Computed values

Q: What does r2SCAN+rVV10 give for the band of the O-H stretch of hydrogen-bonded OH bonded to two Hf (one mode per cell) at the reacting site before the step O-H* + HfCl4 → O-HfCl3* + HCl on amorphous HfO2 surface model (OH coverage = 6.7 nm⁻²) (1.2 nm² cell) (remark: such values missed their lab check in r2SCAN+rVV10; one small patch, and a learned potential made the glass; rough for a hydrogen-bonded group)?
A: The anharmonic frequency (Morse estimate) is 3313 1/cm.

Task: estimate the r2SCAN+rVV10 result for the band of the O-H stretch of weakly hydrogen-bonded OH bonded to Si (the lower in wavenumber of 2 such; one mode per cell) at the reacting site before the step O-H* + BCl3 → O-BCl2* + HCl on (101) surface of α-cristobalite SiO2 with 4.9 Q³ silanols/nm² (1.6 nm² cell) (remark: such values missed their lab check in r2SCAN+rVV10; rough for a hydrogen-bonded group).
Answer: anharmonic frequency (Morse estimate) 3500 1/cm

Q: What does r2SCAN+rVV10 give for the band of the N-H stretch of hydrogen-bonded NH2 bonded to Hf and Si (one mode per cell) at the reacting site before the step N-H* + N-HfCl3* → (N)2HfCl2* + HCl (earlier: HfCl4 binds at N-H and loses Cl as HCl) on β-Si3N4(0001) with 6.0 NH2 and 6.0 NH per nm² (1.5 nm² cell) (remark: such values missed their lab check in r2SCAN+rVV10; rough for a hydrogen-bonded group)?
A: The anharmonic frequency (Morse estimate) is 3144 1/cm.